DFT results

When HfSi3Ge3C7 (Cm, monoclinic) is calculated with PET-OMAD-S (machine-learned potential), the ΔEf is 0.1 eV per atom.
When a neutral Ca-on-Ru antisite in Ca3Ru4Ga4 (I-43m) (33-atom cell, from the pure elements) is calculated with HSE06 (remark: doubtful: it includes the strain energy of another functional's geometry), the ΔEf is 1.5 eV.
We ran PBEsol on Cu4In (C2/c, monoclinic) and found that its near-Fermi-level density of states (DOS, window half-width ≈ 0.4 eV) is 0.296 states/eV per atom.
When WPd2Ag (P4/mmm, tetragonal) is calculated with HSE06, the near-Fermi-level density of states (DOS, window half-width ≈ 0.4 eV) is 0.416 states/eV per atom, the Voigt–Reuss–Hill shear modulus is 71.26 GPa, the VRH Young's modulus is 188.1 GPa, the elastic stiffness constant C11 is 343.6 GPa, the elastic stiffness constant C12 is 78.81 GPa and the elastic stiffness constant C13 is 129.9 GPa.